{"compound": "Mn2SiV", "space_group": "P4/mmm, No. 123", "method": "vdW-DF2", "theoretical bandgap energy [eV]": 0.00}
{"compound": "CuZn5", "space_group": "Cmmm", "system": "on the lattice of AgZn5", "method": "SCAN+rVV10", "DOS within ~0.2 eV of EF [states/eV per atom]": 0.304}
{"compound": "O6Pt3Tc", "space_group": "Cmmm, No. 65", "system": "biaxially strained by +3% in the (010) plane", "method": "r2SCAN", "DOS within ~0.2 eV of EF [states/eV per atom]": 0.287, "strain energy Es [meV per atom]": 24.96, "mean in-plane stress (negative in compression) [GPa]": 11.70}
{"compound": "P4Se7Si", "space_group": "P-3m1, No. 164", "method": "LDA", "remark": "doubtful: the gap is so narrow that the bands may be crossed or inverted", "theoretical lowest direct bandgap [eV]": 0.208}
{"compound": "O4TiV", "space_group": "Pmc21, No. 26", "method": "SevenNet-0 (machine-learned potential)", "lowest optical phonon frequency at Γ (imaginary shown as negative) [cm-1]": 27.30}
{"compound": "CoTa2", "space_group": "I4/mcm, No. 140", "system": "+1.5% [110] uniaxial strain", "method": "PBEsol+DMFT", "max. long-lived d moment (PM state) [μB]": 0.075, "instantaneous d-shell moment (maximum over sites) [μB]": 1.436, "QP mass enhancement": 1.078}
{"compound": "Ti3Co3NiPtAl2", "space_group": "Cm", "system": "-3.6% uniaxial strain along [010]", "method": "MACE-MPA-0 (machine-learned potential)", "atomic volume [Å^3/atom]": 13.2}
{"compound": "CoNiTa4", "space_group": "Cmme, No. 67", "method": "r2SCAN", "formation energy from the elements [eV per atom]": -0.21}